Calculated properties

According to RPBE, NiSi (MnP-type), (110) twin boundary, Ag on Ni site (one segregated atom for every 0.68 nm² of boundary) (remark: not checked against measurements) has an impurity segregation energy at the most favourable site with respect to a substitutional lattice site in bulk NiSi (negative = exothermic) of -0.37 eV.